First-principles data

## HgInAlTe4 [I-4]
r2SCAN results
effective mass of electrons: 0.14 m0

## FeTaF6 [Fm-3m], under uniaxial strain of -1% in the [001] direction
r2SCAN results
remark: doubtful: the run may have ended in a false, metastable or unconverged electronic or spin state; without LO-TO splitting
highest Γ-point phonon frequency: 593 cm⁻¹

## γ′-TiCo3, biaxially strained by -1.2% in the (110) plane
LDA results
net magnetization: 0.12 μB per atom

## Pt7Ni2 [P-31m]
PBEsol+DMFT results
largest screened d-shell local moment in the paramagnetic phase: 0.550 Bohr magnetons
largest instantaneous d-shell magnetic moment: 1.066 Bohr magnetons
quasiparticle mass enhancement factor m*/mb: 1.537

## Hf2N2Se [Immm], fixed Hf2N2S cell
LC-ωPBE results
calculated smallest direct gap: 8.080 eV

## VMo4 [R-3m]
HSE06 results
C33: 408.4 GPa
C44: 152.8 GPa
isotropic Poisson ratio (VRH): 0.301
polycrystalline longitudinal elastic wave velocity vl: 6.774 km/s
isotropic aggregate VS: 3.617 km/s
Debye temperature derived from elastic moduli: 489.0 K

## W2Mo2Te5SSe2 [Pm]
rVV10 results
remark: doubtful: it relaxed to a cell whose proportions differ from the given one's by over 8%
effective mass of electrons: 0.62 m0

## CaH2CdO2Cl2 [P3m1]
BEEF-vdW results
effective mass of electrons: 0.52 m0

## PdCuZn2 [Fm-3m]
GAM results
V/N: 14.4 A^3/atom

## Cs2SrH4 [I4/mmm], fixed Cs2CaH4 cell
r2SCAN results
remark: without LO-TO splitting
highest Γ-point phonon frequency: 1310 cm⁻¹

## NbPt2Zn3 [P4/mmm]
HSE06 results
calculated E_gap: 0.00 eV

## Hf3ZrCN2 [I4mm], fixed Hf3NbCN2 cell
r2SCAN results
avg. NN distance rNN: 2.225 angstrom
mean Zr-site bond distance (CN = 5): 2.248 angstrom

## K2CoF2Br2 [C2/m], biaxially strained by -1% in the (001) plane
optB88-vdW results
remark: doubtful: the run may have ended in a false, metastable or unconverged electronic or spin state
max. atomic spin moment ms: 2.540 Bohr magnetons

## Ti3Mo5 [C2]
r2SCAN results
electrical resistivity at 300 K: 24.4 μΩ cm

## TaMoPd2 [Cmmm]
r2SCAN results
V/N: 15.5 A^3/atom

## TiSnO [P3m1], on the lattice of HfSnO
rVV10 results
calculated E_gap: 0.00 eV